When Ca7Zr8Ge(BO3)16 [R3] is calculated with r2SCAN meta-GGA, the cell volume per atom is 11.4 Å³ per atom.
We ran r2SCAN meta-GGA on Mg6HfO8 [Fm-3m, no. 225] and found that its cell volume per atom is 10.5 Å³ per atom.